Computed values

| compound | symmetry | case | method | calculated band gap [eV] |
|---|---|---|---|---|
| PtPdSe2S2 | #4 | -1.5% axial strain in the [100] direction | HSE06 | 1.1 |
| Hf2ZrTiN4 | #10 | -1.5% (001) biaxial strain | LAK | 0.0 |